Simulation summary

Q: What does r²SCAN+rVV10 and r²SCAN give for RbGeBr3 [Pna21]?
A: The max. thickness-shear k² is 3.8 %, the highest transverse thin-film piezoelectric coefficient e_31,f is 0.08 C m⁻² and the maximum energy harvesting figure of merit is 0.07 GPa.

Task: estimate the r²SCAN+SOC result for orthorhombic CaNb2O4 [Pbcm, orthorhombic].
Answer: relaxation-time-normalized electrical conductivity of the undoped crystal at 900 K 0.00066 ×10¹⁸ per Ω m s